| compound | system | theory | remark | result |
|---|---|---|---|---|
| Ca interstitial in a-Si$_4$O$_5$N$_2$ | charge state +1, E$_F$ at midgap, averaged over the lowest-energy site of each cell | PBEsol on r2SCAN geometries | not checked against measurements; a learned potential made the glass | E$_{sol}$ vs. bulk Ca -1.47 eV; E$_{sol}$ (ref. free Ca atom) -3.58 eV |
| an extra Co atom in fluorosilicate glass (SiOF) with 7% F | charge -1, Fermi level at mid-gap, mean over cells' lowest sites | r2SCAN+rVV10 on r2SCAN geometries | not checked against measurements; the glass is a bond-switching model | E$_{sol}$ vs. bulk Co 5.09 eV; E$_{sol}$ (ref. free Co atom) 0.20 eV |